DFT (LDA) gives a C substitutional on S (CS) (6-fold site) in trigonal Bi3TeS2 [P-3m1, trigonal] (1/12 substitution) (remark: doubtful: it includes the strain energy of another functional's geometry) a substitution energy E_sub of 4.74 eV. mBEEF predicts that a Fe substitutional on Ir (FeIr) (next to 3 Al and 6 Th) in trigonal ThIrAl [P31m, trigonal] (1/9 substitution) (remark: doubtful: it includes the strain energy of another functional's geometry) has a substitution energy E_sub of 2.39 eV. PET-OMat-S (machine-learned potential) gives Au substituting for Cu in Ag2CuSnSe4 [I-4] (1 in 4) a substitution energy E_sub of 0.51 eV. MACE-MPA-0 (machine-learned potential) gives a Ru substitutional on Nb (RuNb) in orthorhombic potassium niobium oxide (1/8 substitution) a substitution energy E_sub of 6.64 eV. DFT-PBEsol predicts that a Hf substitutional on Zr (HfZr) (15-fold site) in hexagonal Zr5Ge3 [P6_3/mcm, hexagonal] (1/20 substitution) has a substitution energy E_sub of 0.22 eV. PET-OMAD-S (machine-learned potential) predicts that an As substitutional on Ge (AsGe) (site 2 of 4) in rhombohedral Sn3Ge4 [R-3m, rhombohedral] (1/24 substitution) has a substitution energy E_sub of 0.01 eV. vdW-DF-cx gives a Pt substitutional on Ir (PtIr) in tetragonal IrRhCoAl3 [P4mm, tetragonal] (1/4 substitution) (remark: doubtful: it includes the strain energy of another functional's geometry) a substitution energy E_sub of 0.20 eV. mBEEF predicts that Ta substituting for Cr in CrAuSe4 [P2/m] (1 in 4) (remark: doubtful: it includes the strain energy of another functional's geometry) has a substitution energy E_sub of 0.82 eV. MACE-MPA-0 (machine-learned potential) predicts that a Hg substitutional on Zn (HgZn) (site 2 of 2) in rhombohedral BaPdZn2 [R3m, rhombohedral] (1/16 substitution) has a substitution energy E_sub of 0.03 eV. DFT-r2SCAN gives Al substituting for Zn in Zn4SnGeO8 [I-4m2] (1 in 8) a substitution energy E_sub of -2.79 eV. DFT-HSE06 predicts that a Lu substitutional on Y (LuY) (6-fold site) in triclinic Y3CuO6 [P-1, triclinic] (1/9 substitution) has a substitution energy E_sub of 0.15 eV. DFT-HSE06 gives a Pt substitutional on Ir (PtIr) (4-fold site) in tetragonal La2Ir3AgSb4 [P-4m2, tetragonal] (1/12 substitution) (remark: doubtful: it includes the strain energy of another functional's geometry) a substitution energy E_sub of -1.19 eV. DFT-PBEsol gives Ag substituting for Cu in ZrCuGe [P4/nmm] (1 in 8) a substitution energy E_sub of 0.63 eV. r2SCAN+SOC gives La substituting for Sr in Ba5Sr2Ca5 [C2/m] (1 in 6) (remark: doubtful: it includes the strain energy of another functional's geometry) a substitution energy E_sub of 0.49 eV. r2SCAN+rVV10 predicts that an In substitutional on Sb (InSb) (next to 3 Cr and 3 Fe) in trigonal CrFe3Sb4 [P-3m1, trigonal] (1/16 substitution) (remark: doubtful: it includes the strain energy of another functional's geometry) has a substitution energy E_sub of 0.35 eV. DFT-HSE06 gives a Ca substitutional on La (CaLa) in orthorhombic La2ZrO5 [Cmcm, orthorhombic] (1/8 substitution) a substitution energy E_sub of 3.96 eV. DFT-HSE06 predicts that a Cl substitutional on Se (ClSe) (site 3 of 3) in monoclinic Mg3Zn5S5Se3 [Pm, monoclinic] (1/6 substitution) has a substitution energy E_sub of 1.63 eV. DFT-HSE06 gives an I substitutional on Cl (ICl) (next to 1 Mn) in tetragonal dirubidium manganese tetrachloride [I4/mmm, tetragonal] (1/16 substitution) a substitution energy E_sub of 0.93 eV. DFT-PBEsol predicts that an O substitutional on N (ON) in trigonal Y9In3N2 [P-3m1, trigonal] (1/4 substitution) has a substitution energy E_sub of -2.08 eV. SevenNet-0 (machine-learned potential) gives O substituting for C in Ti3TaC [C2/m] (1 in 6) a substitution energy E_sub of -3.10 eV. PET-MAD-S 1.6+D3(BJ) (machine-learned potential) predicts that C substituting for As (next to 4 In) in In3GaPAs3 [P1] (1 in 12) has a substitution energy E_sub of 2.72 eV. rMS-RPBEl predicts that a Nb substitutional on Ti (NbTi) in rhombohedral Ti2CAs [R-3m, rhombohedral] (1/14 substitution) (remark: doubtful: it includes the strain energy of another functional's geometry) has a substitution energy E_sub of 0.52 eV. DFT-HSE06 gives a Ga substitutional on Ge (GaGe) (site 2 of 5) in trigonal Sn6Ge5Si [P3m1, trigonal] (1/15 substitution) a substitution energy E_sub of -0.39 eV. DFT-PBEsol gives a Ta substitutional on Sc (TaSc) (next to 2 C and 1 N) in monoclinic Sc4CNSe2 [P2/m, monoclinic] (1/16 substitution) a substitution energy E_sub of 1.29 eV.